Crystal & Space group & Functional & Result \\
\hline
epsilon-titanium hydride & - & r2SCAN meta-GGA & total magnetic moment per atom 0.00 Bohr magnetons per atom \\
osmium tetrabromide & Cmmm, No. 65 & r2SCAN meta-GGA & volume 29.7 Å^3/atom \\
ScZr8In & P2_1/m, No. 11 & r2SCAN meta-GGA & total magnetic moment per atom 0.00 Bohr magnetons per atom \\
Na2IrO4 & P2_1/c, No. 14 & r²SCAN+rVV10 & formation energy from the elements -1.25 eV atom⁻¹ \\